First-principles data

formula, case, theory, remark, result
bare Co(0001), "surface Co atom (bonded to H and 9 Co, and to B of the adsorbate; 0.1 Å above the adsorbate-free surface's top heavy atom; one of 2 alike) beside the adsorbed product of the step BH3 → BH2* + H*, coverage 1.19 per nm²", PBEsol ΔSCF on r2SCAN+rVV10 geometries, "its lab check passed, but had no case like this; its calibration, in a metal, may not carry over; the product may have lower forms; about the mean of a spin-split line", "Co 2p3/2 binding energy (referenced to the Fermi level, calibrated to one measured line) 778.23 eV"
clean W(110) surface, "Co atom (in C11H10Co2O5; bonded to 5 C and Co, and to W of the surface) of the adsorbed product of the step CCTBA → CO* + C11H10Co2O5* (CCTBA dissociates at its Co-C bond), coverage 0.88 per nm²", r2SCAN ΔSCF on r2SCAN+rVV10 geometries, "its lab check passed, but had no case like this; its calibration, in a metal, may not carry over; the product may have lower forms; less sure for a transition metal in a compound", "Co 2p3/2 binding energy (referenced to the Fermi level, calibrated to one measured line) 779.31 eV"
Ru(0001) surface with a 1/4 ML p(2×2) oxygen adlayer in hcp hollow sites, "Co atom (bonded to N and 3 C, and to 3 Ru of the surface) of intact adsorbed Co(CO)3(NO), coverage 0.99 per nm²", r2SCAN ΔSCF on r2SCAN+rVV10 geometries, "its lab check passed, but had no case like this; its calibration, in a metal, may not carry over; less sure for a transition metal in a compound", "Co 2p3/2 binding energy (referenced to the Fermi level, calibrated to one measured line) 779.85 eV"
bare Rh(111), "Co atom (bonded to 3 C and Co, and to Rh of the surface) of intact adsorbed dicobalt hexacarbonyl tert-butylacetylene, coverage 1.01 per nm²", r2SCAN ΔSCF on r2SCAN+rVV10 geometries, "its lab check passed, but had no case like this; partly dissociated, with a bond stretched by over 18%; its calibration, in a metal, may not carry over; at best metastable, as a reacted form is lower; less sure for a transition metal in a compound", "Co 2p3/2 binding energy (referenced to the Fermi level, calibrated to one measured line) 778.68 eV"
clean Si-Co-Si trilayer-terminated CoSi2(111), "surface Co atom (bonded to H and 7 Si, and to C of the adsorbate; 0.4 Å below the adsorbate-free surface's top heavy atom) beside reacted InMe3 (split into CH3In (on Co and Si), CH3 (on Co and Si) and CH3 (on Si)), coverage 0.91 per nm²", PBEsol ΔSCF on r2SCAN+rVV10 geometries, "its lab check passed, but had no case like this; its calibration, in a metal, may not carry over; other products may be lower", "Co 2p3/2 binding energy (referenced to the Fermi level, calibrated to one measured line) 778.45 eV"
pristine (0001) facet of β-phase Si3N4, "Co atom (bonded to 4 C and Co) of intact adsorbed dicobalt hexacarbonyl tert-butylacetylene, coverage 0.67 per nm²", PBEsol ΔSCF on r2SCAN+rVV10 geometries, "its lab check passed, but had no case like this; the surface is metastable, as it has a lower form; partly dissociated, with a bond stretched by over 18%; its calibration, in a metal, may not carry over; at best metastable, as a reacted form is lower; a bond of the surface opens; less sure for a transition metal in a compound", "EB(Co 2p3/2) (adsorbate-free surface E_vac = 0, calibrated to one experimental line) 785.99 eV"